Calculated properties

At the r2SCAN level, CoFeVO5 (space group Pnma) shows a ΔH$_f$ of -1.92 eV/atom.
At the r²SCAN+rVV10 level, MgBeSe$_2$ (magnesium beryllium selenide) (space group Pmn2$_1$) shows a calculated band gap of 1.50 eV.
At the r²SCAN+rVV10 level, CrFe$_3$As$_3$ (chromium iron arsenide) (space group C2/m) (remark: the magnetic order is undecided) shows a maximum on-site magnetic moment of 3.10 μ_B, a volume magnetization μ$_{0M}$ of 0.95 T, a magnitude of the spin polarisation of the Fermi-level density of states of 10 % and a FM stabilisation energy against the most favourable competing order of -7 meV per magnetic atom.
According to r²SCAN+rVV10, Ag$_9$Cu$_3$Au$_4$Te$_6$S$_2$ (space group R3) (without spin polarization) has a ΔH$_f$ of -0.05 eV/atom.
According to r2SCAN, Ca$_3$RuO$_5$ (calcium ruthenium oxide) (space group P-1) (remark: the magnetic order is undecided) has a magnetization M of 0.22 μ_B/atom.
At the r2SCAN level, Li$_{20}$Ni$_6$N$_9$ (lithium nickel nitride) (space group P-62m) (remark: the magnetic order is undecided) shows a magnetization M of 0.00 μ_B/atom.
According to HSE06, Cd$_3$IrO$_6$ (cadmium iridium oxide) (space group Ia-3) has a calculated minimum direct band gap of 1.68 eV.
According to r2SCAN, Cs$_9$Au$_7$Sn$_2$ intermetallic (space group P-42m) has a V/N of 44.4 Å³ per atom.
At the r2SCAN level, W$_2$Mo$_2$Mn intermetallic (space group P4/nmm) shows a calculated band gap of 0.00 eV.
At the r2SCAN level, SrCu4O3 (space group Cm) shows a V/N of 13.8 Å³ per atom.
According to r2SCAN, V$_2$FeIr intermetallic (space group Fm-3m) has a V/N of 13.2 Å³ per atom.
At the r²SCAN+rVV10 level, GeSi$_2$P$_4$ (space group C2/m) shows a ΔH$_f$ of -0.08 eV/atom.